First-principles data

Formula; Symmetry; Method; Enthalpy of formation [eV atom⁻¹]
Al3FeIr2; P4/mmm, tetragonal; r²SCAN; -0.77
Cs2GeS2Te; C2/m, monoclinic; r2SCAN+rVV10; -1.04
In4MgPd15; P4/mmm, tetragonal; r²SCAN; -0.47
GaNb4Se4S4; F-43m; r²SCAN; -1.03
Fe3TaTi2; P4/mmm, tetragonal; r²SCAN; -0.16
KMnCl4; C2/c; r2SCAN+U+rVV10; -1.59
AsBO5Ra; P3_121, trigonal; r²SCAN; -2.36
La2MgS4; Pnma, orthorhombic; r2SCAN+rVV10; -2.20
GeS4Th5; Immm, orthorhombic; r²SCAN; -1.82
CaPd4Sr2Zn3; P-4m2, tetragonal; r²SCAN; -0.58
Co2NiGe; I4/mmm; r²SCAN; -0.02
B4RhTm; Pbam, orthorhombic; r²SCAN; -0.70
RhV11; Immm, orthorhombic; r²SCAN; -0.15
NiPdCu6; P4/mmm; r²SCAN; -0.03
MoNb4Rh; P2/m, monoclinic; r²SCAN; -0.22
NiTeI2; P21/m; r2SCAN+U+rVV10; -0.07